Calculated properties

MgOsO₃ (space group No. 148) by r2SCAN (remark: doubtful: it includes the strain energy of another functional's geometry) → heat of formation -1.70 eV atom⁻¹
Mg2Ni5B2Ge (space group P4/mbm) by PBE → heat of formation -0.35 eV atom⁻¹
In₂S₂Te (space group No. 109) by TPSS → heat of formation -0.48 eV atom⁻¹
TiSi2O6 (space group C2) by vdW-DF-C09 → heat of formation -2.92 eV atom⁻¹
SrCaTi₂O₆ (space group No. 65) by r2SCAN → heat of formation -3.43 eV atom⁻¹
CuZn₂O₃ (space group No. 119) by PBEsol → heat of formation -1.10 eV atom⁻¹
Hf₅C₄N (space group No. 166) by PBEsol → heat of formation -1.26 eV atom⁻¹
InAlO₃ (space group No. 148) by WC → heat of formation -2.43 eV atom⁻¹
LiAgF₂ (space group No. 123) by SevenNet-0 (machine-learned potential) → heat of formation -1.78 eV atom⁻¹
CaMgMnO4 (space group Fmm2) by PBEsol → heat of formation -2.33 eV atom⁻¹
CoNi₃Ge₂Si₂ (space group No. 6) by SCAN (remark: doubtful: it includes the strain energy of another functional's geometry) → heat of formation -0.42 eV atom⁻¹
AgSbVO₄ (space group No. 95) by PBE+U → heat of formation -1.53 eV atom⁻¹